Simulation summary

MS0 run on V2Cr3 (I4/mmm), +0.5% biaxial strain in the (110) plane finished: average volume per atom = 11.9 A^3/atom
PET-OMat-S (machine-learned potential) run on TiCu (No. 51) (remark: doubtful: it relaxed to a cell whose proportions differ from the given one's by over 8%) finished: lowest ω_opt(Γ) (< 0 if imaginary) = 115.9 cm-1
OFR2 run on BeZnTe2 (P-4m2) finished: mixing energy relative to ZnTe and BeTe in the F-43m structure = 16.67 meV atom⁻¹
DFT-HSE06 run on Sc6Bi2SbS3 (No. 12), +1.6% strain along [010], no Poisson relaxation finished: density of states N(E) averaged over approximately EF ± 0.4 eV = 0.384 states/eV per atom, strain energy per atom = 2.358 meV atom⁻¹, uniaxial stress (tension positive) = 2.155 GPa
DFT-PBEsol run on Ta2AlCo5 (C222), -1.2% uniaxial strain along [100] finished: density of states N(E) averaged over approximately EF ± 0.2 eV = 0.918 states/eV per atom, spin polarization near EF = -30.79 %, highest spin magnetic moment among all atomic sites = 0.775 μB, strain energy per atom = 1.649 meV atom⁻¹, uniaxial stress (tension positive) = -3.588 GPa
DFT-HSE06 run on VB (No. 141) finished: calculated band-gap energy = 0.00 eV [experimental value: VB (Cmcm): band gap = 0 eV (metallic, no gap)]
DFT-PBEsol run on VFeF6 (No. 148), +2% (0001) biaxial strain (remark: without LO-TO splitting) finished: highest optical phonon frequency at Γ = 566 cm-1
DFT-PBEsol run on InB4P5 (No. 44) finished: average volume per atom = 13.6 A^3/atom